First-principles data

Within PBE+D3(BJ), a two-dimensional crystal of Hf2ZrSe4Te2 [No. 12] (2 layers thick) (remark: doubtful) is found to have a D(E) averaged from about 0.2 eV below to about 0.2 eV above EF of 0.152 states/eV per atom.
LaSc3Ge4Si4 [No. 21] was studied in DFT-PBE, where its E_f equals -0.40 eV atom⁻¹.
Within HSEsol, CdHgSSe [No. 156] is found to have a theoretical bandgap energy of 0.71 eV.
Within PET-MAD-S 1.6 (machine-learned potential), a (100)-oriented surface of Ba2PdO3 [No. 71] (film thickness 5.8 Å) is found to have a surface energy of 1.41 J/m2.
Within optB86b-vdW, Bi substituting for Si (site 4 of 4) in Ti3IrSi4 [Pm] (25% Bi) is found to have a D(E) averaged from about 0.4 eV below to about 0.4 eV above EF of 0.638 states/eV per atom.
Neutral interstitial carbon in Ti3CN2 [No. 164] (24-atom supercell, elemental reference states) was studied in SCAN (remark: doubtful: it includes the strain energy of another functional's geometry), where its E_form equals 6.33 eV.
Within PET-OMat-S (machine-learned potential), a neutral Si-on-W antisite in WMoSi2 [P-6m2] (36-atom cell, from the pure elements) is found to have an E_form of 2.18 eV.
Within DFT-PBEsol, a two-dimensional crystal of As (remark: doubtful: the cell's symmetry or starting geometry may have kept it from a lower structure) is found to have an electron affinity χ of 3.89 eV.
Within DFT (r2SCAN), a (100)-oriented surface of Ti4CN [No. 119] (film thickness 8.3 Å) is found to have a D(E) averaged from about 0.2 eV below to about 0.2 eV above EF of 0.493 states/eV per atom.
Hf4Ti3IrSi8 [No. 6] was studied in DFT-PBEsol, where its theoretical bandgap energy equals 0.00 eV.
Within DFT-PBEsol, a (110)-oriented surface of SrCaPBr [No. 123] (film thickness 9.2 Å) is found to have a surface energy of 0.34 J/m2.
Within DFT-PBE, a (11-20)-oriented surface of InGaPAs [No. 160] (film thickness 4.1 Å) is found to have an ionization potential of 5.37 eV.
Within DFT (LDA), a (100)-oriented surface of Co2C [No. 58] (film thickness 6.5 Å) is found to have a D(E) averaged from about 0.2 eV below to about 0.2 eV above EF of 1.071 states/eV per atom, a spin polarisation in the vicinity of the Fermi level of -45.39 % and a maximum spin magnetic moment on a single atom of 0.680 μ_B.
A (001)-oriented surface of NaCl-type SnAs (film thickness 8.6 Å) was studied in RPBE+D3, where its vacuum work function equals 4.12 eV.
Within DFT-PBEsol, MnCo3 [Pm-3m] (remark: doubtful) is found to have a V/N of 10.0 A^3/atom.
A (110)-oriented surface of rock-salt BaTe [No. 225] (film thickness 14.7 Å) was studied in DFT-PBE (remark: doubtful: it includes the strain energy of another functional's geometry), where its surface energy equals 0.57 J/m2.
A neutral aluminum-on-niobium antisite in Al2TaNbO8 [No. 30] (48-atom supercell, elemental reference states) was studied in r²SCAN+D3(BJ) (remark: doubtful: it includes the strain energy of another functional's geometry), where its E_form equals 4.75 eV.
Within DFT-PBE, orthorhombic Cu2GeSe3 [Imm2] is found to have a D(E) averaged from about 0.2 eV below to about 0.2 eV above EF of 0.173 states/eV per atom.
Within DFT (r2SCAN), a (100)-oriented surface of WRuO4 [No. 113] (film thickness 7.1 Å) (remark: doubtful: it includes the strain energy of another functional's geometry) is found to have a surface energy of 1.46 J/m2.
Within DFT (r2SCAN), CaMn2Si4O12 [No. 5] is found to have a lattice parameter along the a axis of 9.492 Å, a lattice parameter b of 8.637 Å and a unit-cell edge length c of 5.353 Å.
Within PET-MAD-S 1.6 (machine-learned potential), a neutral germanium-on-silicon antisite in wurtzite Si0.5Ge0.5 [No. 186] (supercell of 36 atoms, under germanium-rich conditions) is found to have an E_form of 0.02 eV.
A (10-10)-oriented surface of wurtzite BP (film thickness 13.8 Å) was studied in SCAN (remark: doubtful: it includes the strain energy of another functional's geometry), where its surface energy equals 1.59 J/m2.
Substitutional cobalt on the copper site in sulvanite-type Cu3TaS4 [No. 215] (1/12 substitution) was studied in DFT-PBEsol, where its lattice parameter along the a axis equals 5.409 Å, its avg. dopant–NN distance (4 neighbors) equals 2.252 Å and its per-atom volume change ΔV/V0 equals -0.269 %.
Within DFT (LDA), a (010)-oriented surface of TiIrSi [No. 62] (film thickness 3.8 Å) (remark: doubtful: it includes the strain energy of another functional's geometry) is found to have a surface energy of 2.82 J/m2.
Within DFT-PBEsol, a neutral B vacancy (4-fold site) in B2NP [P3m1] (36-atom cell, from the pure elements) is found to have an E_form of 0.49 eV.
Within DFT-PBEsol, Ga2AlPAs2 [No. 44] is found to have a lattice parameter along the a axis of 3.958 Å, a lattice parameter b of 11.87 Å and a unit-cell edge length c of 5.590 Å.
A (11-20)-oriented surface of GaAl2As2Sb [No. 156] (film thickness 8.3 Å) was studied in hybrid DFT (HSE06), where its theoretical Eg^dir equals 1.849 eV.
ZrSiC2 [No. 186] was studied in PBE0@PBE, where its theoretical Eg^dir equals 2.259 eV.
The (100) surface of TaNi3 [Pmmn] (10.6 Å film) was studied in DFT-PBEsol, where its D(E) averaged from about 0.2 eV below to about 0.2 eV above EF equals 0.600 states/eV per atom.
Within WC, a (001)-oriented surface of HfGeO4 [No. 13] (film thickness 9.9 Å) is found to have an ionization potential of 5.52 eV.
Within revPBE, a (110)-oriented surface of Fe2CoPd [No. 123] (film thickness 7.6 Å) is found to have a D(E) averaged from about 0.2 eV below to about 0.2 eV above EF of 0.868 states/eV per atom and a maximum spin magnetic moment on a single atom of 2.997 μ_B.
Within GLLB-SC, Zn3SeTe2 [No. 156] is found to have an orientationally averaged effective hole mass (harmonic average) of 0.227 m0.